Computed values

Task: estimate the optB88-vdW result for half-Heusler MnIrSn.
Answer: total magnetic moment per atom 1.2 Bohr magnetons per atom

Task: estimate the DFT-r2SCAN result for Hf₂CrN₃ in I4/mmm.
Answer: total magnetic moment per atom 0.5 Bohr magnetons per atom

Q: What does mBEEF give for PuMn₂Si₂ in I4/mmm (remark: doubtful)?
A: The total magnetic moment per atom is 0.2 Bohr magnetons per atom.

Task: estimate the PBEsol+SOC result for the UBiTe (100) surface in P4/nmm (4.3 Å thick).
Answer: total magnetic moment per atom 0.9 Bohr magnetons per atom

Q: What does r2SCAN+rVV10 give for the Hf₃TaFe₄ (110) surface in P4/mmm (10.9 Å thick)?
A: The total magnetic moment per atom is 0.4 Bohr magnetons per atom.

Task: estimate the DFT-PBEsol result for the MnCr₂WO₈ (010) surface in Cmmm (9.6 Å thick) (remark: not the ground state).
Answer: total magnetic moment per atom 0.7 Bohr magnetons per atom

Task: estimate the DFT-HSE06 result for the BaCoTe₂O₈ (100) surface in C2/m (12.7 Å thick).
Answer: total magnetic moment per atom 0.2 Bohr magnetons per atom

Task: estimate the DFT-PBEsol result for Nb2MoCo in Fm-3m.
Answer: total magnetic moment per atom 0.3 Bohr magnetons per atom

Q: What does BEEF-vdW give for CuAgMnSiS4 in I-4?
A: The total magnetic moment per atom is 0.6 Bohr magnetons per atom.

Q: What does DFT-PBEsol give for the Ni₄Al (001) surface in Imma (11.9 Å thick)?
A: The total magnetic moment per atom is 0.2 Bohr magnetons per atom.

Q: What does PBEsol+SOC give for Ti₃In in Fm-3m?
A: The total magnetic moment per atom is 0.4 Bohr magnetons per atom.

Task: estimate the AM05 result for the Ni₂MnIn (110) surface in Fm-3m (8.4 Å thick).
Answer: total magnetic moment per atom 1.1 Bohr magnetons per atom

Q: What does DFT-r2SCAN give for the NbRu₂Fe (110) surface in P4/mmm (8.8 Å thick)?
A: The total magnetic moment per atom is 1.1 Bohr magnetons per atom.

Task: estimate the OFR2 result for URuSn in P-62m.
Answer: total magnetic moment per atom 0.5 Bohr magnetons per atom

Q: What does r2SCAN+rVV10 give for a nanosheet of NiTa₂F₁₂ in P-1 (1 layer thick)?
A: The total magnetic moment per atom is 0.1 Bohr magnetons per atom.

Task: estimate the HSE12s result for the Ag₂Cu₃F₈ (110) surface in C2/m (10.2 Å thick).
Answer: total magnetic moment per atom 0.2 Bohr magnetons per atom

Q: What does DFT-HSE06 give for the IrRhCo₂ (100) surface in I-4m2 (7.2 Å thick)?
A: The total magnetic moment per atom is 1.6 Bohr magnetons per atom.

Q: What does DFT-HSE06 give for the Mn₄GaAl (100) surface in Cmmm (3.9 Å thick)?
A: The total magnetic moment per atom is 2.5 Bohr magnetons per atom.

Q: What does DFT-r2SCAN give for a thin (0001)-oriented layer of TaNi₃ (roughly 13 Å in thickness, outermost Ni sites occupied by Co)?
A: The total magnetic moment per atom is 0.2 Bohr magnetons per atom.

Q: What does DFT-PBEsol give for the CrBr₂ (001) surface in P4₂/mnm (9.4 Å thick)?
A: The total magnetic moment per atom is 1.3 Bohr magnetons per atom.

Task: estimate the WC result for FePtNi3 in Cm.
Answer: total magnetic moment per atom 1.0 Bohr magnetons per atom

Q: What does HSEsol give for the (100) surface of MgMnP in P4/nmm (3.7 Å film)?
A: The total magnetic moment per atom is 1.3 Bohr magnetons per atom.

Q: What does DFT-PBEsol give for Ru₅Ni₃Ir₃Co in Imm2?
A: The total magnetic moment per atom is 0.2 Bohr magnetons per atom.

Task: estimate the MVS result for MgCu2Zn3O6 in P31m.
Answer: total magnetic moment per atom 0.2 Bohr magnetons per atom